formula, functional, remark, migration barrier of the Ru self-interstitial (along [4-510]) [eV]
Ru self-diffusion along the Σ7 (21-30)[0001] symmetric tilt grain boundary in hcp Ru, GGA-PBEsol, the same calculation in r2SCAN missed its lab check; may depend on the cell's width, 3.04